DFT results

| formula | system | method | remark | result |
|---|---|---|---|---|
| reaction Ni(dmap)2* → Ni(CH3N(CH3)CH2C(CH3)O)(dmap)* + H* on Al/Ni-terminated NiAl(110) precovered with 11.0 H per nm² | 1.64 nm² cell, dmap: 1-dimethylamino-2-propoxide | r2SCAN+rVV10//rev-vdW-DF2 | the same calculation in rev-vdW-DF2 missed its lab check on clean surfaces' barriers; the saddle has no imaginary mode on a rigid slab; any barrier to entering the layer is left out | energy of the transition state relative to the gas-phase reactant -0.44 eV |
| dissociation of adsorbed (CH3)3CNH2 into adsorbed (CH3)3CNH and H on Mo(110) with 2.3 preadsorbed Cp ligands per nm² | supercell area of 1.75 nm² | r2SCAN+rVV10//rev-vdW-DF2 | the same calculation in rev-vdW-DF2 missed its lab check on clean surfaces' barriers; any barrier to entering the layer is left out | energy of the transition state relative to the gas-phase reactant -0.41 eV |
| dissociation of adsorbed RhF6 into adsorbed RhF5 and F on Zn-precovered Rh(111) (15.9 Zn atoms per nm²) | supercell area of 1.01 nm² | RPBE//rev-vdW-DF2 | further bonds break past the saddle | energy of the transition state relative to the gas-phase reactant -3.65 eV |
| the reaction AlH3(N(CH3)3)* → AlH3* + N(CH3)3* on Al-terminated Al3Ti(110) precovered with 15.0 F per nm² | 1.4 nm² cell | optB88-vdW//rev-vdW-DF2 | the same calculation in rev-vdW-DF2 missed its lab check on clean surfaces' barriers; the surface itself rearranges; counts from the reactant's rearranged layer; may include a further rebuilding of the surface | energy of the transition state relative to the gas-phase reactant 0.32 eV |
| SiClI3(ads) → SiI3(ads) + Cl(ads) on NiSi(010) (Ni/Si termination, b < a < c) | - | RPBE//rev-vdW-DF2 | it probably has a faster way to split; only an estimate, as no saddle converged; a reactant or product has no intact minimum | energy of the transition state relative to the gas-phase reactant 0.13 eV |
| surface reaction HCOOH_ads → HCOO_ads + H_ads on Ir(211) with 1.8 × 10¹⁴ cm⁻² of preadsorbed CH2CHCH2 | supercell area of 1.09 nm² | RPBE//rev-vdW-DF2 | the barrier may be too low, as DFT didn't follow the whole path; any barrier to entering the layer is left out | energy of the transition state relative to the gas-phase reactant -0.04 eV |
| HCOOH* dissociation into HCO* and OH* on Ru(0001) with 4.9 preadsorbed C2H5 per nm² | supercell area of 1.02 nm² | optB88-vdW//rev-vdW-DF2 | the same calculation in rev-vdW-DF2 missed its lab check on clean surfaces' barriers; the layer has a lower arrangement that the search missed; the search may have missed a lower arrangement of the layer; any barrier to entering the layer is left out | energy of the transition state relative to the gas-phase reactant -0.49 eV |
| the reaction Cu(dmap)2* → Cu(CH3N(CH2)CH2CH(CH3)O)(dmap)* + H* on Al/Cu-terminated θ-CuAl2(101) | dmap: 1-dimethylamino-2-propoxide | rev-vdW-DF2 | this method missed its lab check; it probably has a faster way to split | energy of the transition state relative to the gas-phase reactant -2.10 eV |
| reaction Al(C2H5)3* → Al(C2H5)2* + C2H5* on Al/Rh-terminated RhAl(110) precovered with 4.0 C2H5 per nm² | supercell area of 1.01 nm² | r2SCAN+rVV10//rev-vdW-DF2 | the same calculation in rev-vdW-DF2 missed its lab check on clean surfaces' barriers; the barrier may be too high, as the path starts above the reactants' lowest state; the layer rearranges into a higher form than its reference, and a lower one may exist; the saddle is mainly another motion than the bond's breaking | energy of the transition state relative to the gas-phase reactant -0.76 eV; energy of the transition state less that on the clean surface, both relative to the gas 1.08 eV |
| H elimination from adsorbed Si3H8 to adsorbed SiH3SiH2SiH2 on Si-terminated IrSi(011) (lattice axes b < a < c) carrying 8.9 Cl/nm² | supercell area of 1.57 nm² | optB88-vdW//rev-vdW-DF2 | the same calculation in rev-vdW-DF2 missed its lab check on clean surfaces' barriers; the saddle has no imaginary mode on a rigid slab; any barrier to entering the layer is left out; DFT didn't follow the whole path | energy of the transition state relative to the gas-phase reactant -0.17 eV |
| surface step Al(acac)(CH3)2* → Al(CH3)2* + acac* on the cobalt (0001) surface | acac: acetylacetonate | RPBE//rev-vdW-DF2 | a lower path, on which other bonds change too, may exist; only an estimate, as no saddle converged; further bonds break past the saddle | energy of the transition state relative to the gas-phase reactant 2.87 eV |
| reaction Ti(CH3)Cl3* → Ti(CH2)Cl3* + H* on Al-terminated γ-TiAl(110) precovered with 3.7 CH3CH(CH2)CH3 per nm² | supercell area of 1.37 nm² | r2SCAN+rVV10//rev-vdW-DF2 | the same calculation in rev-vdW-DF2 missed its lab check on clean surfaces' barriers; the barrier may be too high, as the path starts above the reactants' lowest state; the surface itself rearranges; the layer rearranges into a higher form than its reference, and a lower one may exist; may include a further rebuilding of the surface; any barrier to entering the layer is left out; the slab's lower magnetic state isn't used | energy of the transition state relative to the gas-phase reactant 0.06 eV |